At the r2SCAN meta-GGA level, Co$_3$GeN (Cmcm) shows a site-resolved magnetic moment (N) of -0.06 Bohr magnetons.

At the r2SCAN+rVV10 level, ScNpBr$_6$ (C2/m) shows a site-resolved magnetic moment (Np) of 3.74 Bohr magnetons.

According to r2SCAN meta-GGA, Mn$_2$Fe$_4$Al$_2$C (P4/mmm) has a site-resolved magnetic moment (Mn) of 2.78 Bohr magnetons, a site-resolved magnetic moment (Al) of -0.15 Bohr magnetons and a site-resolved magnetic moment (C) of -0.23 Bohr magnetons.

At the r2SCAN+rVV10 level, Cu3NpCl8 (P-1) shows a site-resolved magnetic moment (Np) of 2.94 Bohr magnetons.

At the r2SCAN+rVV10 level, C8H4Cl12CuN6 (P-1) shows a site-resolved magnetic moment (Cu) of 0.63 Bohr magnetons.

According to r2SCAN meta-GGA, BaNiNp$_2$S$_4$ (Cmcm) has a site-resolved magnetic moment (Ni) of -0.15 Bohr magnetons and a site-resolved magnetic moment (Np) of 3.59 Bohr magnetons.

According to r2SCAN meta-GGA, YMgZr$_2$ (P4mm) has a site-resolved magnetic moment (Y) of 0.10 Bohr magnetons.

At the r2SCAN meta-GGA level, YSc$_3$Ga$_2$ (Pmc2$_1$) shows a site-resolved magnetic moment (Y) of 0.21 Bohr magnetons.

According to r2SCAN meta-GGA, K$_3$Li$_2$NbF$_9$ (P$\bar{3}$m1) has a site-resolved magnetic moment (Nb) of 0.48 Bohr magnetons.

At the r2SCAN+rVV10 level, CsLiNpCl$_6$ (P$\bar{3}$1c) shows a site-resolved magnetic moment (Np) of 2.86 Bohr magnetons.

According to r2SCAN meta-GGA, Co$_2$Ni$_6$Rh (C2/m) has a site-resolved magnetic moment (Co) of 2.05 Bohr magnetons and a site-resolved magnetic moment (Rh) of 0.88 Bohr magnetons.

At the r2SCAN meta-GGA level, NbRuAs (P$\bar{6}$2m) shows a site-resolved magnetic moment (Nb) of 0.23 Bohr magnetons and a site-resolved magnetic moment (Ru) of 0.14 Bohr magnetons.